{"formula": "cubic Y2O3", "sg": "Ia-3, No. 206", "case": "Ge–Ge defect pair (Ge_Y–Ge_Y), charge -2, on the Y site with 6 O at 2.25 to 2.33 Å and the Y site with 6 O at 2.28 Å", "xc": "r2SCAN", "remark": "such values missed their lab check, which had only other elements", "defect-induced change in the 3d binding energy of one yttrium atom 4.9 Å from the center of the defect (initial-state model, relative to the perfect crystal) [eV]": -0.49}